DFT results

MACE-MPA-0 (machine-learned potential) gives the (001) surface of Y2O3 [P-421c] (11.7 Å film) an E_surf of 1.29 J m-2. Experiment gives Y2O3 (cubic, Ia-3) a mean surface energy of 1.66 J/m² (surface enthalpy).

MACE-MPA-0 (machine-learned potential) gives the Mg2ZnO3 (100) surface [C2/m, No. 12] (d_slab = 12.8 Å) an E_surf of 0.68 J m-2.

SevenNet-l3i5 (machine-learned potential) gives the Al4GeO8 (001) surface [C2/m, No. 12] (d_slab = 22.8 Å) an E_surf of 1.37 J m-2.

PET-MAD-S 1.6 (machine-learned potential) gives the niobium(IV) sulfide (001) surface [I41/amd, No. 141] (d_slab = 9.5 Å) an E_surf of 0.68 J m-2.

SevenNet-l3i5 (machine-learned potential) gives the TiNbRu4Al2 (10-10) surface [R-3m, No. 166] (d_slab = 6.2 Å) an E_surf of 2.38 J m-2.

DFT (PBE) gives the alpha-cristobalite silicon(IV) oxide (001) surface [P41212, No. 92] (d_slab = 8.8 Å) (remark: doubtful: it includes the strain energy of another functional's geometry) an E_surf of 1.95 J m-2. Measurements on SiO2 (amorphous) find a mean surface energy of 0.26 J/m² (296 K, total surface energy, anhydrous, heat of solution).

DFT (PBE) gives the (110) surface of L10 PdAu [P4/mmm] (12.0 Å film) (remark: doubtful: it includes the strain energy of another functional's geometry) an E_surf of 1.24 J m-2.

DFT (LDA) predicts that the dibismuth triselenide (001) surface [Pnma, No. 62] (d_slab = 11.4 Å) (remark: doubtful: it includes the strain energy of another functional's geometry) has an E_surf of 0.37 J m-2.

DFT (LDA) predicts that the (110) surface of PdNiSi2 [Pmm2] (9.1 Å film) (remark: doubtful: it includes the strain energy of another functional's geometry) has an E_surf of 1.11 J m-2.

DFT (PBEsol) predicts that the KFe2As2 (101) surface [I4/mmm, No. 139] (d_slab = 7.2 Å) (remark: doubtful: it includes the strain energy of another functional's geometry) has an E_surf of 0.97 J m-2.

DFT (LDA) predicts that the Ga2AlSb3 (100) surface [Imm2, No. 44] (d_slab = 4.4 Å) (remark: doubtful: it includes the strain energy of another functional's geometry) has an E_surf of 0.58 J m-2.

DFT (PBE) gives the B2NAs (010) surface [C2/m, No. 12] (d_slab = 3.9 Å) an E_surf of 1.13 J m-2.